H as an interstitial at the interface of CoSi2(111) on Si(111), type B, 0.65×10¹⁴ per cm² / r²SCAN (remark: an idealized interface; this method failed its lab check) / ΔΦ_Bn (doped − undoped): 0.06 eV